First-principles data

## C₅H₁₁N₂O₅P (P1̄, #2)
r2SCAN+rVV10 results
elastic constant (C24): -1.4 GPa
elastic constant (C25): 0.9 GPa
elastic constant (C26): -12.5 GPa
elastic constant (C34): -1.0 GPa
elastic constant (C35): -4.4 GPa
elastic constant (C36): -2.8 GPa

## SmZrF₇ (P2₁/c, #14)
r2SCAN meta-GGA results
elastic constant (C46): -22.7 GPa